Formula  System  Method  Remark  Result
hydroxylated monoclinic HfO2(-111) surface (2.3 terminal OH/nm², 2.3 bridging OH/nm²)  Si atom (bonded to 2 H, and to O and Hf of the surface) of intact adsorbed SiH2, 0.76 nm⁻² coverage  r2SCAN ΔSCF on r2SCAN+rVV10 geometries  not checked against measurements  core-level Si 2p3/2 binding-energy shift (relative to Si bonded to 2 H in gaseous SiH2) -3.38 eV; initial-state part of the Si 2p3/2 shift (relative to Si bonded to 2 H in gaseous SiH2) -1.09 eV; final-state (screening) part of the Si 2p3/2 shift (relative to Si bonded to 2 H in gaseous SiH2) -2.29 eV
NH2/NH-terminated β-Si3N4(0001) with 6.0 NH2 nm⁻² and 6.0 NH nm⁻²  Si atom (in Cl2H3N2Si; bonded to N and 2 Cl, and to N of the surface) of the adsorbed product of the step N-SiCl3* + N2H4 → N-SiCl2(NHNH2)* + HCl (earlier: SiCl4 binds at N-H and loses Cl as HCl), 0.67 nm⁻² coverage  r2SCAN ΔSCF on r2SCAN+rVV10 geometries  not checked against measurements; the product may have lower forms  core-level Si 2p3/2 binding-energy shift (relative to Si bonded to 4 Cl in gaseous SiCl4) -3.48 eV; initial-state part of the Si 2p3/2 shift (relative to Si bonded to 4 Cl in gaseous SiCl4) -2.55 eV; final-state (screening) part of the Si 2p3/2 shift (relative to Si bonded to 4 Cl in gaseous SiCl4) -0.93 eV